Computed values

crystal & space group & theory & calculated band gap [eV] \\
\hline
CuN2H6Br & C2/c & DFT-HSE06 & 3.5 \\
CaIrO4 & Pc & DFT-HSE06 & 1.0 \\
tetragonal BiCl$_{6}$KSn & No. 102 & r²SCAN+rVV10 & 2.9 \\
tetragonal Nb$_{2}$VZn & No. 123 & DFT-r2SCAN & 0.0 \\
Rb3AuPb4 & Pmmn & DFT-HSE06 & 0.7 \\
trigonal Cs$_{2}$O$_{8}$P$_{2}$Pu & No. 164 & DFT-HSE06 & 3.2 \\
monoclinic F$_{6}$NpRb$_{3}$ & No. 5 & DFT-HSE06 & 2.4 \\
K4Y3UTe8 & R-3m & r²SCAN+rVV10 & 0.4 \\